Calculated properties

At the rev-vdW-DF2 level, the elementary step Si₂Cl₆* → SiCl₂SiCl₃* + Cl* on C54-phase TiSi₂(111) (Si termination) with Cl pre-adsorbed at 8.8 per nm² (1.36 nm² of surface per periodic cell) (remark: this method missed its lab check on clean surfaces' barriers; the layer has a lower arrangement that the search missed; the surface itself rearranges; counts from the reactant's rearranged layer; the search may have missed a lower arrangement of the layer; may include a further rebuilding of the surface; it binds differently on the clean surface) shows a TS energy shift, covered minus clean surface, gas-referenced of 1.48 eV.

According to optB88-vdW//rev-vdW-DF2, the reaction Ni(dmap)2* → Ni(CH3N(CH3)CHCH(CH3)O)(dmap)* + H* on Ni/Si-terminated NiSi(111) precovered with 2.6 Si per nm² (1.54 nm² cell, dmap: 1-dimethylamino-2-propoxide) (remark: the same calculation in rev-vdW-DF2 missed its lab check on clean surfaces' barriers; the clean surface was searched harder than the layer; it binds differently on the clean surface) has a TS energy shift, covered minus clean surface, gas-referenced of 2.84 eV.

According to rev-vdW-DF2, the reaction MoCpN(CO)* → MoCpN* + CO* on Mo(110) precovered with 10.7 O per nm² (1.12 nm² of surface per periodic cell) (remark: this method missed its lab check on clean surfaces' barriers; the layer has a lower arrangement that the search missed; the barrier may be far too high, as the path may not begin at the reactant's lowest pose; the layer rearranges into a higher form than its reference, and a lower one may exist; the clean surface was searched harder than the layer; it binds differently on the clean surface) has a TS energy shift, covered minus clean surface, gas-referenced of 2.00 eV.

At the rev-vdW-DF2 level, the reaction Al(CH3)2Cl* → Al(CH3)2* + Cl* on Al-terminated RuAl(100) precovered with 2.5 Me-amd per nm² (1.61 nm² cell, Me-amd: N,N'-dimethylacetamidinate) (remark: this method missed its lab check on clean surfaces' barriers; the saddle has no imaginary mode on a rigid slab; the layer rearranges into a higher form than its reference, and a lower one may exist; the clean surface's cell may differ in width) shows a TS energy shift, covered minus clean surface, gas-referenced of 0.18 eV.

According to rev-vdW-DF2, the reaction Rh(Me-amd)(CO)2* → Rh(Me-amd)(CO)* + CO* on Rh(111) precovered with 10.2 Si per nm² (1.57 nm² cell, Me-amd: N,N'-dimethylacetamidinate) (remark: this method missed its lab check on clean surfaces' barriers; the barrier may be too high, as the path starts above the reactants' lowest state; it binds differently on the clean surface) has a TS energy shift, covered minus clean surface, gas-referenced of 0.85 eV.

According to RPBE//rev-vdW-DF2, CH₃OH* → CH₂OH* + H* on EtCp-precovered Ir(211) (1.6 EtCp/nm²) (1.82 nm² of surface per periodic cell) (remark: the barrier may be too high, as the path starts above the reactants' lowest state; the clean surface's cell may differ in width) has a TS energy shift, covered minus clean surface, gas-referenced of 0.19 eV.

At the optB88-vdW//rev-vdW-DF2 level, the reaction Cu(hfac)(cod)* → Cu(CF3C(O)CC(CF3)O)(cod)* + H* on Al-terminated θ-CuAl2(001) precovered with 1.6 hfac per nm² (1.83 nm² cell, cod: 1,5-cyclooctadiene, hfac: hexafluoroacetylacetonate) (remark: the same calculation in rev-vdW-DF2 missed its lab check on clean surfaces' barriers; the surface itself rearranges; the layer rearranges into a higher form than its reference, and a lower one may exist; the clean surface was searched harder than the layer; it binds differently on the clean surface) shows a TS energy shift, covered minus clean surface, gas-referenced of 0.59 eV.

At the RPBE//rev-vdW-DF2 level, the reaction Ru(cod)(CO)3* → Ru(cod)(CO)2* + CO* on Ru(0001) precovered with 7.5 NH per nm² (1.59 nm² cell, cod: 1,5-cyclooctadiene) (remark: the layer has a lower arrangement that the search missed; the clean surface's value is doubtful) shows a TS energy shift, covered minus clean surface, gas-referenced of 1.60 eV.

At the RPBE//rev-vdW-DF2 level, the reaction SiHCl3* → SiHCl2* + Cl* on Si-terminated tetragonal MoSi2(112) precovered with 3.6 (Cp) per nm² (1.65 nm² cell) (remark: the barrier may be too high, as the path starts above the reactants' lowest state; the layer rearranges into a higher form than its reference, and a lower one may exist; the search may have missed a lower arrangement of the layer; DFT didn't follow the whole path; the clean surface's cell may differ in width) shows a TS energy shift, covered minus clean surface, gas-referenced of 2.28 eV.

According to r²SCAN+rVV10//rev-vdW-DF2, the reaction TaBr5* → TaBr4* + Br* on Al-terminated Al3Ta(110) precovered with 3.6 CH3CH(CH2)CH3 per nm² (1.4 nm² cell) (remark: the same calculation in rev-vdW-DF2 missed its lab check on clean surfaces' barriers; the layer rearranges into a higher form than its reference, and a lower one may exist; it binds differently on the clean surface) has a TS energy shift, covered minus clean surface, gas-referenced of 2.30 eV.

At the rev-vdW-DF2 level, the reaction Ni(Me-amd)2* → Ni(CH3NC(CH3)NCH2)(Me-amd)* + H* on Al/Ni-terminated NiAl(110) precovered with 12.2 Al per nm² (1.64 nm² cell, Me-amd: N,N'-dimethylacetamidinate) (remark: this method missed its lab check on clean surfaces' barriers; the surface itself rearranges; the clean surface was searched harder than the layer; it binds differently on the clean surface) shows a TS energy shift, covered minus clean surface, gas-referenced of -0.84 eV.

According to RPBE//rev-vdW-DF2, the reaction Ni(CH2CHCH2)2* → Ni(CH2CHCH2)* + CH2CHCH2* on Ni-terminated δ-Ni2Si(100) (axes b < a < c) precovered with 2.9 N(CH3)2 per nm² (1.05 nm² of surface per periodic cell) (remark: the layer rearranges into a higher form than its reference, and a lower one may exist; the clean surface was searched harder than the layer; DFT didn't follow the whole path; it binds differently on the clean surface) has a TS energy shift, covered minus clean surface, gas-referenced of 2.12 eV.

According to rev-vdW-DF2, WOF₄(ads) → WOF₃(ads) + F(ads) on Si-terminated tetragonal WSi₂(112), N(CH₃)₂-precovered at 3.2 nm⁻² (1.24 nm² of surface per periodic cell) (remark: this method missed its lab check on clean surfaces' barriers; DFT didn't follow the whole path; the clean surface's value is doubtful) has a TS energy shift, covered minus clean surface, gas-referenced of 0.36 eV.

According to optB88-vdW//rev-vdW-DF2, the TiBr* → Ti* + Br* elementary step on the (110) facet of Al₃Ti (Al termination, 5.7 Al(CH₃)/nm² precoverage) (1.4 nm² of surface per periodic cell) (remark: the same calculation in rev-vdW-DF2 missed its lab check on clean surfaces' barriers; the layer has a lower arrangement that the search missed; the barrier may be too high, as the path starts above the reactants' lowest state; the saddle has no imaginary mode on a rigid slab; counts from the reactant's rearranged layer; the top may be too high, as its layer is in a higher form than the reactant's; the search may have missed a lower arrangement of the layer) has a TS energy shift, covered minus clean surface, gas-referenced of -0.51 eV.

According to optB88-vdW//rev-vdW-DF2, the reaction SiH3CH3* → CH3* + SiH3* on Co/Si-terminated CoSi(100) precovered with 1.9 (EtCp) per nm² (1.56 nm² of surface per periodic cell) (remark: the same calculation in rev-vdW-DF2 missed its lab check on clean surfaces' barriers; the clean surface was searched harder than the layer; the clean surface's cell may differ in width; the clean surface's value is doubtful) has a TS energy shift, covered minus clean surface, gas-referenced of 0.11 eV.

At the RPBE//rev-vdW-DF2 level, SiCl₃* → SiCl₂* + Cl* on O-precovered, Si-terminated NiSi₂(111) (7.8 O/nm²) (1.15 nm² of surface per periodic cell) (remark: the layer has a lower arrangement that the search missed; the surface itself rearranges; counts from the reactant's rearranged layer; the search may have missed a lower arrangement of the layer; may include a further rebuilding of the surface) shows a TS energy shift, covered minus clean surface, gas-referenced of 0.19 eV.

According to optB88-vdW//rev-vdW-DF2, the reaction Co(Me-amd)2* → Co(CH3NC(CH2)NCH3)(Me-amd)* + H* on Si-terminated CoSi2(111) precovered with 8.1 H per nm² (1.49 nm² cell, Me-amd: N,N'-dimethylacetamidinate) (remark: the same calculation in rev-vdW-DF2 missed its lab check on clean surfaces' barriers; the layer has a lower arrangement that the search missed; the clean surface was searched harder than the layer) has a TS energy shift, covered minus clean surface, gas-referenced of 0.20 eV.

According to rev-vdW-DF2, the reaction H2* → 2 H* on Si-terminated PtSi(011) (axes b < a < c) precovered with 12.7 Pt per nm² (1.58 nm² of surface per periodic cell) (remark: this method missed its lab check on clean surfaces' barriers; the layer has a lower arrangement that the search missed; the surface itself rearranges; counts from the reactant's rearranged layer; the layer is metastable; the clean surface was searched harder than the layer; it binds differently on the clean surface) has a TS energy shift, covered minus clean surface, gas-referenced of -0.53 eV.

At the RPBE//rev-vdW-DF2 level, the reaction RhCl3* → RhCl2* + Cl* on Si-terminated MnP-type RhSi(011) (axes b < a < c) precovered with 20.2 Rh per nm² (1.58 nm² cell) (remark: the saddle is mainly another motion than the bond's breaking; the clean surface's value is doubtful) shows a TS energy shift, covered minus clean surface, gas-referenced of -1.10 eV.